Computed values

Within r2SCAN meta-GGA, Ba3(CO3)Cl4 [Pnma, #62] is found to have a linear pressure coefficient of Eg of -7.7 meV/GPa, a calculated derivative of the band gap with respect to ln V of 0.26 eV, a calculated volume deformation potential of the minimum direct band gap of 0.20 eV and a bulk modulus of elasticity of 33.9 GPa.
Within r2SCAN meta-GGA, La2Ni4Ge3Sb [P4mm] is found to have a Ge 4s orbital occupancy per atom of 1.4, a DOS-weighted average of E − EF over occupied Ge 4s states of -8.98 eV, a Ge 4p orbital occupancy per atom of 3.0, a DOS-weighted average of E − EF over occupied Ge 4p states of -3.21 eV, a Sb 5s orbital occupancy per atom of 1.5 and a DOS-weighted average of E − EF over occupied Sb 5s states of -10.16 eV.
Ir3PtB3 [R-3, #148] was studied in r2SCAN meta-GGA, where its N(EF) with SOC equals 0.26 per eV per atom and its cohesive energy per atom with spin-orbit coupling (SOC) equals 6.28 eV atom⁻¹.
Within r2SCAN meta-GGA, BaScHS2 [P4/mmm, #123] is found to have a Bader volume averaged over Ba sites of 25.7 Å3, a Bader volume averaged over Sc sites of 10.4 Å3, a Bader volume averaged over H sites of 12.0 Å3 and a Bader volume averaged over S sites of 29.2 Å3.
Fe2Pd8Zn [C2/m] was studied in r2SCAN meta-GGA (remark: metallic, and in good metals electrons carry most of the heat), where its bulk modulus divided by modulus of rigidity equals 3.19, its longitudinal sound velocity vL equals 4.78 km s⁻¹, its vt equals 2.25 km s⁻¹, its average speed of sound equals 2.53 km s⁻¹, its Debye temperature (ΘD) equals 309 K and its minimum lattice thermal conductivity equals 0.87 W/mK.
Within r²SCAN+rVV10, InMo3Te3 [P6_3/m, #176] is found to have a N(EF) of 0.062 per eV per atom.
Within r2SCAN meta-GGA, Ba2Au5Sn3 [Ibam, #72] is found to have an atomic volume of 25.8 Å^3/atom.
Within r²SCAN+rVV10, Na3PrI6 [C2, #5] (remark: 4f levels left out) is found to have a distance to the convex hull of 28 meV per atom, a calculated density of 4.18 g cm⁻³ and an energy of formation including the spin-orbit interaction of -1.505 eV atom⁻¹.
Within r²SCAN+rVV10, Fr6BaCl8 [Fm-3m, #225] is found to have a calculated minimum direct band gap of 4.96 eV, a calculated electronic band gap Eg with SOC included of 4.79 eV and a calculated minimum direct band gap with spin-orbit coupling of 4.79 eV.
Within r²SCAN+rVV10, Ba6P3O [Cmc2_1, #36] is found to have a Ba 5d partial density of states at the Fermi level per eV per Ba atom of 0.28, a P 3p partial density of states at the Fermi level per eV per P atom of 0.085 and an O 2p partial density of states at the Fermi level per eV per O atom of 0.024.
La2NiIr2 [Immm, #71] was studied in r2SCAN meta-GGA, where its lightness in the CIE L*a*b* color space equals 79, its a* coordinate in CIELAB color space equals 1, its CIELAB b* equals 2 and its CIELAB chroma equals 3.
Within r2SCAN meta-GGA, Mg15Sn [P-6m2, #187] is found to have an average interband contribution to Im(ε) in the 800–2500 nm range of 80.